Within DFT-r2SCAN, the (001) surface of La2BiO2 (space group I4/mmm) (ending in half a plane of Bi over La) is found to have a work function of 5.18 eV. Within DFT-r2SCAN, an AlAg2Sc(100) slab (space group Fm-3m) (top layer a half layer of Ag, then ScAl) is found to have a work function of 4.03 eV. Within DFT-r2SCAN, the (0001) surface of YSc2Mg6 (space group P6/mmm) (ending in YSc2 over 6 Mg) is found to have a work function of 2.69 eV. Within DFT-r2SCAN, a Pd5MnS(100) slab (space group P4/mmm) (top layer a half layer of MnPd2, then Pd3S) is found to have a work function of 4.56 eV. a ScLaSi(103) slab (space group I4/mmm) (top layer Sc, then Si) was studied in DFT-r2SCAN, where its work function equals 3.36 eV. a TlZnEr(11-24) slab (space group P63/mmc) (top layer TlZnEr, then TlZnEr) was studied in DFT-r2SCAN, where its work function equals 3.80 eV. The (001) surface of TiRh4Zn2Al (space group P4/mmm) (ending in ZnAl over 2 Rh) was studied in DFT-r2SCAN, where its work function equals 3.08 eV. Within DFT-r2SCAN, the (001) surface of MnSi2 (space group P4/mmm) (ending in Si over Mn) is found to have a work function of 4.98 eV. a Pt4Sr3Si2(100) slab (space group C2/m) (top layer Sr, then Sr and PtSi) was studied in DFT-r2SCAN, where its work function equals 2.44 eV. an AuPt4Ca5(100) slab (space group P4/mmm) (top layer 4 Pt (out of Pt4Au), then 5 Ca) was studied in DFT-r2SCAN, where its work function equals 4.74 eV. a Ta3B2(110) slab (space group P4/mbm) (top layer Ta, then 2 Ta) was studied in DFT-r2SCAN, where its work function equals 4.81 eV. a B27-titanium monoboride(101) slab (top layer Ti, then Ti and B) was studied in DFT-r2SCAN, where its work function equals 3.09 eV. Within DFT-r2SCAN, the (103) surface of DyPd2Si2 (space group I4/mmm) (ending in Pd over Si) is found to have a work function of 4.16 eV. a PtPu(110) slab (space group Cmcm) (top layer Pt, then Pu) was studied in DFT-r2SCAN, where its work function equals 3.67 eV. Within DFT-r2SCAN, an AgCu4Ho(100) slab (space group F-43m) (top layer a half layer of Ag, then 2 Cu) is found to have a work function of 4.29 eV. a MnLaSi2(010) slab (space group Cmcm) (top layer La, then Si) was studied in DFT-r2SCAN, where its work function equals 2.29 eV. Within DFT-r2SCAN, a Zn12Y(100) slab (space group I4/mmm) (top layer YZn4, then Zn) is found to have a work function of 4.34 eV. Within DFT-r2SCAN, the (101) surface of Co4Pt (space group I4/m) (ending in Co over Co and Pt) is found to have a work function of 4.31 eV. Within r²SCAN+rVV10, a SnCdAsP(0001) slab (space group R3m) (top layer Cd, then P) is found to have a work function of 3.10 eV. an Al4NiNd(010) slab (space group Cmcm) (top layer 2 Al, then Al) was studied in DFT-r2SCAN, where its work function equals 4.15 eV. a PtRhFe2(100) slab (space group P4/mmm) (top layer FeRh, then FePt) was studied in DFT-r2SCAN, where its work function equals 4.56 eV. an IrMn2Ba3O9(10-14) slab (space group R-3m) (top layer a half layer of O, then Mn2O2) was studied in DFT-r2SCAN, where its work function equals 5.29 eV. The (102) surface of CaNiAl6 (space group P4/mmm) (ending in Al over 2 Al) was studied in DFT-r2SCAN, where its work function equals 4.28 eV. a ZnAg7F12(10-11) slab (space group R-3) (top layer Ag, then F) was studied in DFT-r2SCAN, where its work function equals 5.12 eV.